| Compound | Method | Result |
|---|---|---|
| β-Al1.25In0.25Ga0.5O3/β-(AlxGa1−x)2O3 (x = 0.25) heterostructure, coherently strained to (001)-oriented β-Al1.25In0.25Ga0.5O3 | a dielectric-dependent hybrid + spin-orbit coupling | conduction band offset (β-Al0.5Ga1.5O3 relative to β-Al1.25In0.25Ga0.5O3) -0.273 eV; calculated Eg(β-Al1.25In0.25Ga0.5O3) 5.997 eV; calculated Eg(β-Al0.5Ga1.5O3) 5.545 eV |
| Zn0.9375Cd0.0625S0.625Te0.375/Hg0.0625Zn0.9375Se on GaAs(001) | HSE06 + spin-orbit coupling | conduction band offset (Hg0.0625Zn0.9375Se relative to Zn0.9375Cd0.0625S0.625Te0.375) -0.262 eV; valence band offset (Zn0.9375Cd0.0625S0.625Te0.375 relative to Hg0.0625Zn0.9375Se) 0.375 eV; calculated Eg(Zn0.9375Cd0.0625S0.625Te0.375) 1.960 eV; calculated Eg(Hg0.0625Zn0.9375Se) 2.073 eV |
| AlAs1−xPx (x = 0.1875)/GaAs heterostructure, coherently strained to (001)-oriented AlAs0.5625P0.4375 | HSE06 + spin-orbit coupling | conduction band offset (GaAs relative to AlAs0.8125P0.1875) 0.163 eV; valence band offset (AlAs0.8125P0.1875 relative to GaAs) -0.699 eV; calculated Eg(AlAs0.8125P0.1875) 1.915 eV; calculated Eg(GaAs) 1.379 eV |
| InxAl1−xP (x = 0.75)/AlxGa1−xAs (x = 0.125) heterostructure, coherently strained to (001)-oriented GaAs | HSE06 + spin-orbit coupling | conduction band offset (Al0.125Ga0.875As relative to In0.75Al0.25P) -0.123 eV; valence band offset (In0.75Al0.25P relative to Al0.125Ga0.875As) -0.440 eV; calculated Eg(In0.75Al0.25P) 2.002 eV; calculated Eg(Al0.125Ga0.875As) 1.439 eV |